Computed values

[GGA-PBE] SrRu2O6 (strontium ruthenium oxide) (space group P-31m, No. 162): volume per atom = 14.1 Å³ per atom
[GGA-PBE] Na3CrO4 (space group Pmn21): volume per atom = 15.2 Å³ per atom
[r²SCAN+U] Na2W4O13 (space group I4/mmm): volume per atom = 12.5 Å³ per atom
[r²SCAN] CsCo2ClF5 (space group Ima2): volume per atom = 17.1 Å³ per atom
[r²SCAN+U] CrFeHO5 (space group P-1, No. 2): volume per atom = 11.7 Å³ per atom
[r²SCAN] ScPtGa2 intermetallic (space group Cmcm, No. 63): volume per atom = 16.9 Å³ per atom
[HSE] FeSc4Al3O12 (space group P-6m2): volume per atom = 10.6 Å³ per atom
[r²SCAN] Sc6ZnGa (space group Fm-3m): volume per atom = 21.1 Å³ per atom